Computed values

GeSi₂O₆(001) in No. 15 (9.0 Å thick film) was studied in HISS, where its calculated smallest direct gap equals 5.138 eV.